Calculated properties

compound	space group	case	theory	remark	result
TaF adsorbate on TaSi2(10-12), Si-terminated	-	-	RPBE//rev-vdW-DF2	the same calculation in rev-vdW-DF2 missed its lab check	formation energy (against Ta(s), HF(g) and H2(g)) -1.65 eV
MoP	P-6m2	free-standing 0.84 nm thick (10-10) film, 6 atomic layers, unlike faces with the top one P-terminated, with 9.7 N atoms/nm² adsorbed in an ordered layer on the top face, 300 K, current along [0001]	r2SCAN	not checked against measurements; the adsorbed layer is unstable against desorbing as molecules	ballistic conductance per width 6.37 G₀/nm; ballistic conductance per cross-sectional area 0.587 ×10¹⁵ S/m²; ratio to the bulk's ballistic conductance per area 0.799; ratio to the bulk's conductivity (at the same constant relaxation time) 0.857; ratio to the clean film's ballistic conductance (along the same crystal direction) 0.784
ion-pair production in the gas phase (e + CH2FCH=CH2 → CHFCHCH2⁺ + H⁻ + e)	-	parent molecule: 3-fluoropropene	PBE0-D3(BJ)//ωB97X-D3(BJ)	not checked against measurements	thermochemical threshold energy at 0 K 10.68 eV
CuAu-I GaAlAs2	-	Cl_As center, chemically ordered alloy	G₀W₀@r²SCAN + r²SCAN relaxation energies	not converged with the cell's size; not checked against measurements	transition level above valence band (+2/0) 1.33 eV
rhombohedral antimony telluride	R-3m	O_Te center, Wyckoff position 6c, coordinated by 3 Sb at an average distance of 3.00 Å	r²SCAN+rVV10 with HSE06 band edges	a lower state may be missing; this method missed its lab check	only stable charge 0.00 e
PtCd	P4/mmm	-	r2SCAN	not checked against measurements	ballistic conductance per area (across the (001) plane) 0.765 ×10¹⁵ S/m²; ballistic conductance per area (across the (100) plane) 0.656 ×10¹⁵ S/m²; ballistic conductance per area (across the (110) plane) 0.599 ×10¹⁵ S/m²; ballistic conductance per area (across the (101) plane) 0.668 ×10¹⁵ S/m²; ballistic conductance per area (across the (111) plane) 0.640 ×10¹⁵ S/m²; ballistic conductance per area (mean over all planes) 0.664 ×10¹⁵ S/m²
Ti(CH2)Cl3* dissociation to TiCl3* and CH2* on the silicon-terminated (021) surface of C49-phase TiSi2 (a < c < b setting)	-	-	harmonic transition-state theory on RPBE//rev-vdW-DF2	-	log10 of the forward rate constant in s⁻¹ (200 °C) 9.5; log10 of the forward rate constant in s⁻¹ (300 °C) 10.1; log10 of the forward rate constant in s⁻¹ (400 °C) 10.4
threefold-coordinated Si with two O and one Si neighbours and an unpaired dangling bond, near the SiO2/Si(001) interface (model 2)	-	0.9 Å into the amorphous SiO2 from interface 1, total charge +1, reaction: Si-H + H on an anion → bare Si + H2	r2SCAN	one path at one site in one model; the bonds that change differ from those named; the reactants have a lower arrangement; only H's modes are counted; the same calculation in HSE06 missed its lab check	zero-point correction to the forward barrier (with hydrogen) -0.132 eV; zero-point correction to the forward barrier (with deuterium) -0.093 eV; zero-point correction to the reverse barrier (with hydrogen) 0.073 eV; zero-point correction to the reverse barrier (with deuterium) 0.052 eV; zero-point correction to the reaction energy (with hydrogen) -0.205 eV; zero-point correction to the reaction energy (with deuterium) -0.145 eV
OH-terminated amorphous SiO2 (4.1 OH nm⁻²)	-	reaction O-H* + Ru(EtCp)(NC4H4) → O-Ru(NC4H4)* + EtCpH (Ru(EtCp)(NC4H4) = (ethylcyclopentadienyl)(pyrrolyl)ruthenium), surface cell area 1.45 nm²	ωB97M-V//r²SCAN+rVV10	not checked against measurements; one patch of a glass that a learned potential made; the reference surface relaxed to a lower form; the slab has a lower form	reaction energy (from the separated reactants to the adsorbed products) 0.30 eV; reaction energy (from the separated reactants to the separated products) 2.30 eV; reaction energy (from the separated reactants to the separated products, with the surface annealed) 1.75 eV; desorption energy of the gaseous product 2.00 eV
(0001) face of bare ruthenium	-	ordered monolayer of the sulfonic acid C8H18O3S (R-SO3H → RSO3* + ½ H2, R = octyl)	optB88-vdW on rev-vdW-DF2 geometries	not checked against measurements; a small difference, which magnifies errors	reaction energy per added molecule (on going from 3.17 to 3.97 per nm², negative if favourable) -3.2 eV; reaction energy per added molecule (on going from 3.97 to 4.54 per nm², negative if favourable) -3.1 eV
beta-gallium oxide	-	Ga_i-S_O pair, charge +1, on the Ga site with 6 O at 1.94 to 2.08 Å and the O site with 3 Ga at 1.84 to 1.94 Å, atom: O with 4 Ga at 1.90 to 2.13 Å, 2.1 Å from the defect	HSE06 ΔSCF on r²SCAN geometries	such values missed their lab check	core-level O 1s binding-energy shift (relative to the same site in the perfect crystal) 0.92 eV; core-level O 1s binding-energy shift (relative to the mean over O's sites in the perfect crystal) 1.05 eV
diamond cubic silicon	Fd-3m	Sc_Si center, relaxed off-site Sc configuration, +1 charge state	HSE06	rough, as its electronic state depends on the k-points; rough, as it relaxed to another structure than r2SCAN's; that move may be an artifact of one k-point; rough, as its distortion may be an artifact of one k-point	distance from Sc to Si (the nearest Si among the neighbors of Sc and of its starting site) 2.56 Å; stretching force constant between Sc and Si (the nearest Si among the neighbors of Sc and of its starting site) 6.0 eV/Å²; distance from Sc to Si (the 2nd nearest Si among the neighbors of Sc and of its starting site) 2.58 Å; stretching force constant between Sc and Si (the 2nd nearest Si among the neighbors of Sc and of its starting site) 5.3 eV/Å²; distance from Sc to Si (the 3rd nearest Si among the neighbors of Sc and of its starting site) 2.72 Å; stretching force constant between Sc and Si (the 3rd nearest Si among the neighbors of Sc and of its starting site) 4.9 eV/Å²
the gas-phase reaction AlH2(NHtBu) → AlH2(NH2) + Me2C=CH2	-	-	r²SCAN-D4//PBE0-D3(BJ)	not checked against measurements	reaction enthalpy at 298 K 58.6 kJ/mol
Al–Cl scission on Al/Ir-terminated IrAl(110) (*Al(N(CH3)2)Cl → *Al(N(CH3)2) + *Cl)	-	-	rev-vdW-DF2	-	Al-Cl distance in the transition state (breaking bond) 2.68 Å; magnitude of the transition state's imaginary frequency (rigid slab) 93 cm-1; net Bader charge on the adsorbate in the transition state 0.61 e; zero-point correction to the forward barrier -0.04 eV
a-InGaZnO (In:Ga:Zn = 2:3:1)	-	Ga atom (bonded to 4 O; to 5 O without the defect; 2.25 Å from the defect) at an O vacancy (charge 0; the missing O was bonded to 1 In and 3 Ga; nearest metals In at 1.8 Å, Ga at 2.0 Å, Ga at 2.3 Å, Ga at 2.3 Å and Zn at 3.5 Å)	LAK on r²SCAN geometries	such values missed their lab check; a learned potential made the glass	quadrupole coupling C_Q of ⁷¹Ga -14.3 MHz
pseudomorphic Re on Cu(110)	-	1 monolayer	r²SCAN+rVV10	-	work function 5.11 eV; shortest distance from the first layer to substrate Cu 2.56 Å; Bader charge per atom of the first layer 0.02 e; magnitude of the top layer's Hirshfeld spin moment per atom 0.73 μB; top layer's d-band centre relative to the Fermi level -0.99 eV
Mo(100) surface carrying 20.2 adsorbed fluorine atoms per nm², with no termination before adsorption	-	removal of one surface atom as MoF6(g), 0.79 nm² supercell	rev-vdW-DF2//r²SCAN+rVV10	not checked against measurements; a rebuilt layer, which a real surface needn't reach; an upper bound; r2SCAN+rVV10's magnetism here may be an artefact	removal energy (at the easiest site found, with any ligands taken from the surface) 1.57 eV
the gas-phase dissociative electron attachment e⁻ + YCl2(SH) → YCl(SH)⁻ + Cl	-	-	ωB97M-V//ωB97X-D3(BJ)	not checked against measurements	thermochemical threshold energy at 0 K 3.87 eV
Si dangling bond (backed by one Ge, one O and one Si) with added OH near the interface of HfO2/SiO2 on Si0.75Ge0.25(001) strained to Si	-	0.6 Å into the Si0.75Ge0.25 from interface 1, its upper (001) face against SiO2	HISS	one site in one model; the site was built around H, so may be tight; a lower structure may be missing; not checked against measurements	passivation reaction energy (negative if exothermic) exchanging atoms with O2 molecules and H2 molecules (Fermi level at mid-gap of Si0.75Ge0.25) -4.70 eV; passivation reaction energy (negative if exothermic) from H2O, releasing 1/2 H2 (Fermi level at mid-gap of Si0.75Ge0.25) -1.94 eV
vacancy-compensated Gd-doped Pca2₁ HfO2, Gd on 6.25% of cation sites and vacancies on 1.56% of O sites	-	ε_biax = -2%, (001) film, one Hf30Gd2O63 SQS, monodomain, axes: 1 long, 3 along P (P = 0 in fluorite)	LDA	not checked against measurements	piezoelectric constant e33 -1.04 C/m²; piezoelectric constant e31 -0.56 C/m²; piezoelectric constant e32 -1.47 C/m²; piezoelectric constant e15 0.06 C/m²; piezoelectric constant e24 0.83 C/m²
free-standing (001) slab of polar orthorhombic (Pca21) Hf0.5Zr0.5O2 with 3 cation layers	-	1 × (F⁻ adsorbate on the positive side, substitutional F at an O site on the negative side) per 26 Å² cell, Hf and Zr occupying alternate planes, polar along c	PBEsol on r²SCAN+rVV10 geometries	not checked against measurements	surface energy (mean of both faces, relative to the crystal and free HF and H2O at 0 K) 1.02 J/m²; energy relative to the bulk monoclinic (P21/c) phase and free HF and H2O at 0 K 616.4 meV per cation; energy of the crystal that it was cut from relative to the bulk monoclinic (P21/c) phase 55.8 meV per cation; energy change from the bare film (per pair of charges put on the faces, taking up HF and giving off H2O, negative if favorable) -3.825 eV; vacuum level at the polarization's positive face minus that at its negative face -1.24 eV
a-InGaZnO (In:Ga:Zn = 5:1:6)	-	O atom (bonded to 1 In and 3 Zn; 2.51 Å from the defect) at an O vacancy holding one H (charge -1; as H on metal; the missing O was bonded to 2 In and 2 Zn; nearest metals In at 1.6 Å, In at 1.9 Å, In at 2.5 Å, Zn at 2.5 Å and Zn at 2.8 Å)	r2SCAN	such values missed their lab check; a learned potential made the glass; it may ionize in a larger cell; metals trap two of the electrons, and in HSE06 such forms are almost never as stable as charge +1; includes a lasting rearrangement of the glass	quadrupole coupling C_Q of ¹⁷O 2.30 MHz; field-gradient asymmetry η 0.78
conversion of adsorbed CH3CH(CH3)NC(CH3)NC(CH2)CH2 and adsorbed oxygen into adsorbed CH3C(CH3)NC(CH3)NC(CH2)CH2 and adsorbed OH on Cu(111)	-	-	RPBE//rev-vdW-DF2	not checked against measurements	reaction energy (each species adsorbed separately) -0.18 eV
acetic acid attack in water that cleaves the Si–O bond of a Si(OH)F2-OSiH3 cluster used to model SiO2	-	with 3 extra explicit water molecules and 1 M etchant, via an associative route	r²SCAN-D4/SMD//B3LYP-D4	this method missed its lab check	Gibbs energy of the reactant complex relative to the separated reactants (25 °C) 8.0 kJ/mol; Gibbs energy of the intermediate relative to the separated reactants (adduct, 25 °C) 33.0 kJ/mol; Gibbs energy of the second transition state relative to the separated reactants (Si-O breaks and 2 H transfers, 25 °C) 71.4 kJ/mol; Gibbs energy of the product complex relative to the separated reactants (25 °C) 44.1 kJ/mol